Computed values

We ran r²SCAN on Al<sub>4</sub>InAu<sub>3</sub>Ba<sub>2</sub> (No. 115) and found that its reflectance (450 nm) is 48 %, its reflectance (550 nm) is 59 %, its reflectance (633 nm) is 61 % and its reflectance (650 nm) is 62 %.
When SnMgDy (No. 139) is calculated with r²SCAN, the reflectance (450 nm) is 43 %, the reflectance (550 nm) is 46 %, the reflectance (633 nm) is 45 % and the reflectance (650 nm) is 44 %.
We ran r²SCAN on Ni<sub>2</sub>BaGe (No. 59) and found that its reflectance (450 nm) is 45 %, its reflectance (550 nm) is 51 %, its reflectance (633 nm) is 54 % and its reflectance (650 nm) is 54 %.
When Pd<sub>4</sub>Ca<sub>3</sub>Ge<sub>4</sub> (No. 217) is calculated with r²SCAN, the reflectance (450 nm) is 44 %, the reflectance (550 nm) is 53 %, the reflectance (633 nm) is 53 % and the reflectance (650 nm) is 53 %.
We ran r²SCAN on AlTa3S6 (P63/mcm) and found that its reflectance (450 nm) is 40 %, its reflectance (550 nm) is 38 %, its reflectance (633 nm) is 38 % and its reflectance (650 nm) is 39 %.
When Er<sub>5</sub>Ge<sub>3</sub>C (No. 193) is calculated with r²SCAN, the reflectance (450 nm) is 45 %, the reflectance (550 nm) is 42 %, the reflectance (633 nm) is 40 % and the reflectance (650 nm) is 40 %.
We ran r²SCAN+rVV10 on NbTeSe<sub>2</sub> (No. 10) and found that its reflectance (450 nm) is 32 %, its reflectance (550 nm) is 44 %, its reflectance (633 nm) is 53 % and its reflectance (650 nm) is 55 %.
We ran r²SCAN on Au<sub>4</sub>La<sub>3</sub>Ge<sub>4</sub> (No. 71) and found that its reflectance (450 nm) is 45 %, its reflectance (550 nm) is 47 %, its reflectance (633 nm) is 49 % and its reflectance (650 nm) is 49 %.
When PtSr<sub>2</sub>Ge<sub>2</sub> (No. 12) is calculated with r²SCAN, the reflectance (450 nm) is 41 %, the reflectance (550 nm) is 45 %, the reflectance (633 nm) is 46 % and the reflectance (650 nm) is 45 %.
We ran r²SCAN on LaAuGa3 (Cmcm) and found that its reflectance (450 nm) is 54 %, its reflectance (550 nm) is 57 %, its reflectance (633 nm) is 58 % and its reflectance (650 nm) is 58 %.
We ran r²SCAN on Pr<sub>8</sub>B<sub>7</sub>Cl<sub>7</sub> (No. 2) and found that its reflectance (450 nm) is 31 %, its reflectance (550 nm) is 32 %, its reflectance (633 nm) is 35 % and its reflectance (650 nm) is 36 %.
When CsPbC<sub>2</sub>O<sub>6</sub> (No. 15) is calculated with r²SCAN, the reflectance (450 nm) is 9 %, the reflectance (550 nm) is 12 %, the reflectance (633 nm) is 8 % and the reflectance (650 nm) is 7 %.
We ran r²SCAN on ordered Sr<sub>0.75</sub>Ca<sub>0.25</sub>Si<sub>2</sub> (No. 155) and found that its reflectance (450 nm) is 52 %, its reflectance (550 nm) is 50 %, its reflectance (633 nm) is 52 % and its reflectance (650 nm) is 52 %.
We ran r²SCAN on GaFe<sub>7</sub> (No. 139) and found that its reflectance (450 nm) is 50 %, its reflectance (550 nm) is 51 %, its reflectance (633 nm) is 53 % and its reflectance (650 nm) is 54 %.
We ran r²SCAN on Mn<sub>2</sub>Si (No. 139) and found that its reflectance (450 nm) is 54 %, its reflectance (550 nm) is 51 %, its reflectance (633 nm) is 55 % and its reflectance (650 nm) is 56 %.
When NiHf<sub>2</sub>Si (No. 11) is calculated with r²SCAN, the reflectance (450 nm) is 40 %, the reflectance (550 nm) is 45 %, the reflectance (633 nm) is 53 % and the reflectance (650 nm) is 54 %.
When Ga<sub>4</sub>Pd<sub>7</sub>Y<sub>3</sub> (No. 12) is calculated with r²SCAN, the reflectance (450 nm) is 51 %, the reflectance (550 nm) is 55 %, the reflectance (633 nm) is 57 % and the reflectance (650 nm) is 58 %.
We ran r²SCAN on LaSrC<sub>4</sub> (No. 12) and found that its reflectance (450 nm) is 8 %, its reflectance (550 nm) is 3 %, its reflectance (633 nm) is 34 % and its reflectance (650 nm) is 44 %.
We ran r²SCAN on Mn<sub>3</sub>Ti<sub>2</sub>Si (No. 194) and found that its reflectance (450 nm) is 54 %, its reflectance (550 nm) is 55 %, its reflectance (633 nm) is 58 % and its reflectance (650 nm) is 59 %.
We ran r²SCAN on Yb4Rh7As6 (Im-3m) and found that its reflectance (450 nm) is 50 %, its reflectance (550 nm) is 49 %, its reflectance (633 nm) is 51 % and its reflectance (650 nm) is 52 %.
We ran r²SCAN on In<sub>2</sub>Cu<sub>2</sub>RhNiZr<sub>2</sub> (No. 115) and found that its reflectance (450 nm) is 48 %, its reflectance (550 nm) is 43 %, its reflectance (633 nm) is 46 % and its reflectance (650 nm) is 46 %.
We ran r²SCAN on Al<sub>12</sub>MgSc<sub>3</sub> (No. 123) and found that its reflectance (450 nm) is 67 %, its reflectance (550 nm) is 69 %, its reflectance (633 nm) is 65 % and its reflectance (650 nm) is 64 %.
We ran r²SCAN on Sr3In2Sn2 (Immm) and found that its reflectance (450 nm) is 50 %, its reflectance (550 nm) is 48 %, its reflectance (633 nm) is 42 % and its reflectance (650 nm) is 42 %.
When NiNbZrP (No. 11) is calculated with r²SCAN, the reflectance (450 nm) is 50 %, the reflectance (550 nm) is 46 %, the reflectance (633 nm) is 47 % and the reflectance (650 nm) is 48 %.